Task: estimate the PBEsol with its own U and V result for Rb₂CuVS₄ (Fddd) (on the r2SCAN+rVV10 structure).
Answer: calculated electronic band gap 1.8 eV